Computed values

According to r²SCAN, F bound to the Zr vacancy in ZrB2 (zirconium diboride) (P6/mmm) (F in 1-fold B coordination) (remark: not checked against measurements) has a binding energy of interstitial F to the vacancy (positive if they attract, without zero-point energy) of 3.06 eV and a binding energy of interstitial F to the vacancy (positive if they attract, with zero-point energy) of 3.09 eV.

At the PBEsol on rescaled r2SCAN geometries level, F bound to the Ti vacancy in Ti5Si3 (pentatitanium trisilicide) (P63/mcm) (lowest in energy of the symmetry-distinct Ti sites, F–Ti coordination number 5) (remark: not checked against measurements; includes the vacancy's move to another kind of site; a site further from the vacancy may bind it more) shows a binding energy of interstitial F to the vacancy (positive if they attract, without zero-point energy) of -0.10 eV and a binding energy of interstitial F to the vacancy (positive if they attract, with zero-point energy from r2SCAN) of -0.10 eV.

According to r2SCAN+rVV10 on rescaled r2SCAN geometries, F bound to the Mo vacancy in MoSi2 (molybdenum disilicide) (I4/mmm) (F in 1-fold Si coordination) (remark: not checked against measurements) has a binding energy of interstitial F to the vacancy (positive if they attract, without zero-point energy) of 4.36 eV and a binding energy of interstitial F to the vacancy (positive if they attract, with zero-point energy from r2SCAN) of 4.37 eV.